- (101) surface of α-cristobalite SiO2 with a single-silanol density of 4.9 nm⁻², Si atom (in CH5O3Si; bonded to H, O and C, and to O of the surface) of the adsorbed product of the step O-SiH2Me* + O3 → O-SiHMe(OOOH)* (earlier: SiH3Me binds at O-H and loses H as H2), surface coverage 0.61 nm⁻²: PBEsol ΔSCF on r2SCAN+rVV10 geometries (remark: not checked against measurements; the product may have lower forms) core-level Si 2p3/2 binding-energy shift (relative to Si bonded to 3 H and C in gaseous SiH3Me) 0.65 eV
- clean (001) face of TiSi2 in the C54 structure, Si atom (in C3H9Si; bonded to 3 C, and to Si and Ti of the surface) of reacted SiMe3(OMe) (split into C3H9Si (on Si and Ti) and CH3O (on Ti)), surface coverage 0.64 nm⁻²: r2SCAN ΔSCF on r2SCAN+rVV10 geometries (remark: not checked against measurements; the thin slab distorts; the surface is metastable, as it has a lower form; other products may be lower) core-level Si 2p3/2 binding-energy shift (relative to Si bonded to O and 3 C in gaseous SiMe3(OMe), after adding the adsorbate-free surface's work function) -2.46 eV, initial-state part of the Si 2p3/2 shift (relative to Si bonded to O and 3 C in gaseous SiMe3(OMe), after adding the adsorbate-free surface's work function) 0.42 eV, final-state (screening) part of the Si 2p3/2 shift (relative to Si bonded to O and 3 C in gaseous SiMe3(OMe), after adding the adsorbate-free surface's work function) -2.88 eV
- bare (0001)-oriented cobalt surface, Si atom (bonded to 3 H and N, and to 3 Co of the surface; one of 2 alike) of intact adsorbed trisilylamine, surface coverage 1.19 nm⁻²: PBEsol ΔSCF on r2SCAN+rVV10 geometries (remark: not checked against measurements; at best metastable, as a reacted form is lower) core-level Si 2p3/2 binding-energy shift (relative to Si bonded to 3 H and N in gaseous SiH3(NSi2H6), after adding the adsorbate-free surface's work function) -1.59 eV
- pristine β-Ga2O3(010), Si atom (in H8NSi3; bonded to 3 H and N; Si-N 1.84 Å) of reacted trisilylamine (split into H8NSi3 (on Ga and O) and H (on Ga)), surface coverage 0.73 nm⁻²: PBEsol ΔSCF on r2SCAN+rVV10 geometries (remark: not checked against measurements; the surface is metastable, as it has a lower form; other products may be lower) core-level Si 2p3/2 binding-energy shift (relative to Si bonded to 3 H and N in gaseous SiH3(NSi2H6)) 0.36 eV
- hydroxylated wurtzite ZnO(0001) (5.6 bridging OH/nm²), Si atom (bonded to 2 N and 2 C, and to O of the surface) of intact adsorbed SiMe2(NMe2)2, surface coverage 0.92 nm⁻²: PBEsol ΔSCF on r2SCAN+rVV10 geometries (remark: not checked against measurements; the slab has an unscreened polarization field; a bond of the surface opens) core-level Si 2p3/2 binding-energy shift (relative to Si bonded to 2 N and 2 C in gaseous SiMe2(NMe2)2) -1.42 eV
- rutile SnO2(110) hydroxylated to 4.7 terminal OH and 4.7 bridging OH per nm², Si atom (in Cl5Si2; bonded to 2 Cl and Si, and to O of the surface) of the adsorbed product of the step O-H* + Si2Cl6 → O-Si(SiCl3)Cl2* + HCl (SiCl3 = trichlorosilyl), surface coverage 0.78 nm⁻²: PBEsol ΔSCF on r2SCAN+rVV10 geometries (remark: not checked against measurements; the product may have lower forms) core-level Si 2p3/2 binding-energy shift (relative to Si bonded to 3 Cl and Si in gaseous Si2Cl6) -1.83 eV
- bare (100)-oriented copper surface, Si atom (in SiH3; bonded to 3 H, and to 4 Cu of the surface; one of 2 alike) of reacted Si2H6 (split into 2 × SiH3 (on Cu)), surface coverage 0.99 nm⁻²: RPBE ΔSCF on r2SCAN+rVV10 geometries (remark: not checked against measurements; other products may be lower) core-level Si 2p3/2 binding-energy shift (relative to Si bonded to 3 H and Si in gaseous Si2H6, after adding the adsorbate-free surface's work function) -2.19 eV
- hydroxylated monoclinic HfO2(-111) surface (2.3 terminal OH/nm², 2.3 bridging OH/nm²), Si atom (bonded to 2 H and N, and to 2 O of the surface) of intact adsorbed SiH3(NMe2), surface coverage 0.76 nm⁻²: HSE06 ΔSCF on r2SCAN+rVV10 geometries (remark: not checked against measurements) core-level Si 2p3/2 binding-energy shift (relative to Si bonded to 3 H and N in gaseous SiH3(NMe2)) -0.41 eV
- bare, unpassivated (10-10) AlN, Si atom (in C2H8NSi; bonded to 2 H and N, and to N of the surface) of reacted SiH3(NMe2) (split into C2H8NSi (on Al and N) and H (on Al)), surface coverage 1.08 nm⁻²: PBEsol ΔSCF on r2SCAN+rVV10 geometries (remark: not checked against measurements; other products may be lower) core-level Si 2p3/2 binding-energy shift (relative to Si bonded to 3 H and N in gaseous SiH3(NMe2)) -0.38 eV
- pristine β-Si3N4(10-10), Si atom (bonded to 3 C and N) of intact adsorbed SiMe3(NMe2), surface coverage 0.76 nm⁻²: r2SCAN ΔSCF on r2SCAN+rVV10 geometries (remark: not checked against measurements; a bond of the surface opens) core-level Si 2p3/2 binding-energy shift (relative to Si bonded to N and 3 C in gaseous SiMe3(NMe2)) 1.34 eV, initial-state part of the Si 2p3/2 shift (relative to Si bonded to N and 3 C in gaseous SiMe3(NMe2)) 2.30 eV, final-state (screening) part of the Si 2p3/2 shift (relative to Si bonded to N and 3 C in gaseous SiMe3(NMe2)) -0.96 eV